Computed values

Formula & Functional & Remark & ΔE$_{seg}$ (reference: same defect in bulk TiN, negative = segregation favored) [eV] \\
\hline
diffusion of the N vacancy along the Σ3 (111)[1-10] symmetric tilt grain boundary in rock-salt TiN & r2SCAN & not checked against measurements & -0.08 \\